rVV10 gives monoclinic WO2 a spin contribution to the W magnetic moment of 0.00 Bohr magnetons.
vdW-DF3-opt2 predicts that WCl4 [C2/m, No. 12] has a spin contribution to the W magnetic moment of 0.00 Bohr magnetons.
PBE+U predicts that β-tungsten oxide (W10O29) has a spin contribution to the W magnetic moment of 0.51 Bohr magnetons.
BLYP gives Td-WTe2 (remark: it relaxed far from the starting structure) a spin contribution to the W magnetic moment of 0.00 Bohr magnetons.